Simulation summary

formula, space group, system, theory, remark, effective mass of electrons [m₀], measured
CaTiO3, I4/m, on the lattice of PbTiO3, GGA-PBEsol, doubtful, 1.51, -
HgGa2S2Se2, P1, -, PBEsol+D3, -, 0.14, -
CdP2, Pna21, -, MVS, -, 0.51, -
C7H3F2N, P21/m, -, r²SCAN+D3(BJ), -, 2.46, -
CdHg3Zn4S8, P3m1, -, r²SCAN+rVV10, -, 0.12, -
YTaO4, Cmc21, -, optPBE-vdW, -, 1.64, -
Ga2S2Te, I41md, -, TASK, doubtful: the cell may not be fully relaxed, 0.51, -
Sb4TeSe3Cl4, P3m1, on the lattice of Sb4TeSe3Br4, r²SCAN+D3(BJ), -, 0.28, -
ordered Si0.5Ge0.5S2, I-4, -3% biaxial strain in the (100) plane, SCAN, -, 0.91, -
C12H9NOS2, P21/c, -, LDA, doubtful: the result may have an error that comes from the set-up or the analysis, 5.82, -
GaAl4P4As, R3m, +3.6% shear strain between [0001] and [11-20], GGA-PBEsol, -, 0.33, -
K2Ti4O9, C2/m, at 16 GPa, r²SCAN, doubtful, 2.41, -
ordered Hg0.5Zn0.5O, R-3m, -1.6% biaxial strain in the (10-10) plane, HSE, doubtful: a label or description may not fit the structure that was computed, 0.39, -
CuAl3As2Se2, P-4m2, -, SCAN+rVV10, doubtful, 0.44, -
Ca2NiPdO6, R-3, R-3 order with 100% unlike pairs, r²SCAN-L, -, 4.60, -
C3H5N3O8, Cmc21, -, rVV10, doubtful, 6.58, -
Cs2SnPbSe6, P1, "+2% biaxial strain in the (001) plane, other dimensions held", GGA-PBEsol, -, 0.54, -
LaTaO4, I41/amd, -, r²SCAN, -, 0.73, -
C6H18Cr2N12, R-3, at 1 GPa, r²SCAN, -, 3.47, -
Ag2ZnSiSSe3, Cm, -, HSE, -, 0.17, -
Ba2ZnSO6, R-3m, -, r²SCAN, -, 0.37, -
ScBiO4, Cmmm, at 2 GPa, GLLB-SC, -, 0.33, -
Nb2O5, C2/m, +2.25% shear strain between [100] and [010], r²SCAN, -, 0.76, unstrained Nb2O5 (phase not stated): electron mass = 3 m_e (density-of-states)
C2H6Cl5TaTe, Cmc21, at 3 GPa, r²SCAN+D3(BJ), doubtful, 3.13, -